LDA predicts that WMoSe3Te (P3m1) has a theoretical widest band gap in the vicinity of the Fermi level of 0.643 eV and a theoretical gap between the highest occupied and lowest unoccupied levels of 0.643 eV.